Calculated properties

| Compound | Space group | Functional | Result |
|---|---|---|---|
| tetragonal In3RbTe4 | P4/mcc | r2SCAN+rVV10 | volume per atom 33.9 Å³ per atom |
| trigonal dithallium oxide | P-3m1 | r2SCAN+rVV10 | bulk modulus 29 GPa |
| Rb5I4Br | Amm2 | r2SCAN+rVV10 | net spin moment 0.00 Bohr magnetons per atom |
| hexagonal ClCsO6Sb4 | P6/mmm | DD-r2SCANH with spin-orbit coupling | bandgap difference (lowest direct − fundamental, DD-r2SCANH) 0.10 eV |